| Formula | System | Method | Remark | Result |
|---|---|---|---|---|
| isolated Al⁰–Pb⁰ atom pair | ΔE = E_pair − ΣE_atom, lowest electronic state identified | scalar-relativistic r2SCAN | not checked against measurements | potential energy of interaction with the atoms 0.25 Å apart 9995.7 eV; potential energy of interaction with the atoms 0.3 Å apart 6427.7 eV; potential energy of interaction with the atoms 0.35 Å apart 4345.2 eV; potential energy of interaction with the atoms 0.4 Å apart 3041.1 eV; potential energy of interaction with the atoms 0.45 Å apart 2174.3 eV; potential energy of interaction with the atoms 0.5 Å apart 1583.8 eV |
| an isolated pair of neutral Nb and Re atoms | lowest electronic state found, relative to the separate atoms | scalar-relativistic MP2 | not checked against measurements; lacks spin-orbit coupling, which matters here; less sure, as one determinant describes the pair poorly; far from CCSD(T), as second order isn't enough | potential energy of interaction with the atoms 1.4 Å apart 19.48 eV; potential energy of interaction with the atoms 1.5 Å apart 6.864 eV; potential energy of interaction with the atoms 2 Å apart -6.505 eV |
| an isolated pair of neutral He and Sr atoms | lowest electronic state found, relative to the separate atoms | scalar-relativistic ωB97M-V | not checked against measurements | potential energy of interaction with the atoms 1.3 Å apart 8.977 eV; potential energy of interaction with the atoms 1.4 Å apart 6.343 eV; potential energy of interaction with the atoms 1.5 Å apart 4.491 eV; potential energy of interaction with the atoms 1.6 Å apart 3.203 eV; potential energy of interaction with the atoms 1.8 Å apart 1.704 eV; potential energy of interaction with the atoms 2 Å apart 0.996 eV |
| isolated He⁰–Hg⁰ atom pair | ΔE = E_pair − ΣE_atom, lowest electronic state identified | scalar-relativistic PBE0 | not checked against measurements | potential energy of interaction with the atoms 0.35 Å apart 736.0 eV; potential energy of interaction with the atoms 0.4 Å apart 520.9 eV; potential energy of interaction with the atoms 0.45 Å apart 376.0 eV; potential energy of interaction with the atoms 0.5 Å apart 276.4 eV; potential energy of interaction with the atoms 0.6 Å apart 157.5 eV; potential energy of interaction with the atoms 0.7 Å apart 95.09 eV |
| Cr + Cr system (two neutral atoms in free space) | ΔE = E_pair − ΣE_atom, lowest electronic state identified | scalar-relativistic MP2 | not checked against measurements | potential energy of interaction with the atoms 0.25 Å apart 6570.8 eV; potential energy of interaction with the atoms 0.3 Å apart 4201.2 eV; potential energy of interaction with the atoms 0.35 Å apart 2816.3 eV; potential energy of interaction with the atoms 0.4 Å apart 1977.8 eV; potential energy of interaction with the atoms 0.45 Å apart 1442.3 eV; potential energy of interaction with the atoms 0.5 Å apart 1048.6 eV |
| isolated S⁰–Ni⁰ atom pair | ΔE = E_pair − ΣE_atom, lowest electronic state identified | scalar-relativistic MP2 | not checked against measurements | potential energy of interaction with the atoms 1.2 Å apart 17.77 eV; potential energy of interaction with the atoms 1.3 Å apart 9.421 eV; potential energy of interaction with the atoms 1.4 Å apart 4.075 eV; potential energy of interaction with the atoms 1.5 Å apart 0.962 eV; potential energy of interaction with the atoms 1.6 Å apart -0.544 eV |
| isolated Cl⁰–Os⁰ atom pair | ΔE = E_pair − ΣE_atom, lowest electronic state identified | scalar-relativistic ωB97M-V | not checked against measurements; lacks spin-orbit coupling, which matters here | potential energy of interaction with the atoms 1 Å apart 130.8 eV; potential energy of interaction with the atoms 1.1 Å apart 81.50 eV; potential energy of interaction with the atoms 1.2 Å apart 50.40 eV; potential energy of interaction with the atoms 1.3 Å apart 30.85 eV; potential energy of interaction with the atoms 1.4 Å apart 18.36 eV; potential energy of interaction with the atoms 1.5 Å apart 10.14 eV |
| an isolated pair of neutral Rh and Pt atoms | lowest electronic state found, relative to the separate atoms | scalar-relativistic Hartree-Fock | not checked against measurements; lacks spin-orbit coupling, which matters here | potential energy of interaction with the atoms 1.1 Å apart 158.0 eV; potential energy of interaction with the atoms 1.2 Å apart 99.59 eV; potential energy of interaction with the atoms 1.3 Å apart 64.16 eV; potential energy of interaction with the atoms 1.4 Å apart 40.93 eV; potential energy of interaction with the atoms 1.5 Å apart 26.07 eV; potential energy of interaction with the atoms 1.6 Å apart 16.81 eV |
| isolated Mo⁰–W⁰ atom pair | ΔE = E_pair − ΣE_atom, lowest electronic state identified | scalar-relativistic PBE0 | not checked against measurements | potential energy of interaction with the atoms 0.35 Å apart 10388.1 eV; potential energy of interaction with the atoms 0.4 Å apart 7117.6 eV; potential energy of interaction with the atoms 0.45 Å apart 4976.8 eV; potential energy of interaction with the atoms 0.5 Å apart 3499.9 eV; potential energy of interaction with the atoms 0.6 Å apart 1850.1 eV; potential energy of interaction with the atoms 0.7 Å apart 1053.7 eV |
| isolated Ti⁰–Hf⁰ atom pair | ΔE = E_pair − ΣE_atom, lowest electronic state identified | scalar-relativistic PBE0 | not checked against measurements; lacks spin-orbit coupling, which matters here | potential energy of interaction with the atoms 1 Å apart 128.7 eV; potential energy of interaction with the atoms 1.1 Å apart 79.81 eV; potential energy of interaction with the atoms 1.2 Å apart 49.55 eV; potential energy of interaction with the atoms 1.3 Å apart 29.93 eV; potential energy of interaction with the atoms 1.4 Å apart 17.48 eV; potential energy of interaction with the atoms 1.5 Å apart 9.686 eV |
| an isolated pair of neutral C and Co atoms | lowest electronic state found, relative to the separate atoms | scalar-relativistic ωB97M-V | not checked against measurements | potential energy of interaction with the atoms 0.35 Å apart 919.6 eV; potential energy of interaction with the atoms 0.4 Å apart 657.9 eV; potential energy of interaction with the atoms 0.45 Å apart 476.9 eV; potential energy of interaction with the atoms 0.5 Å apart 345.6 eV; potential energy of interaction with the atoms 0.6 Å apart 178.7 eV; potential energy of interaction with the atoms 0.7 Å apart 92.07 eV |
| isolated Mg⁰–Ge⁰ atom pair | ΔE = E_pair − ΣE_atom, lowest electronic state identified | scalar-relativistic PBE0 | not checked against measurements | potential energy of interaction with the atoms 1.1 Å apart 42.13 eV; potential energy of interaction with the atoms 1.2 Å apart 29.11 eV; potential energy of interaction with the atoms 1.3 Å apart 20.58 eV; potential energy of interaction with the atoms 1.4 Å apart 14.72 eV; potential energy of interaction with the atoms 1.5 Å apart 10.34 eV; potential energy of interaction with the atoms 1.6 Å apart 7.036 eV |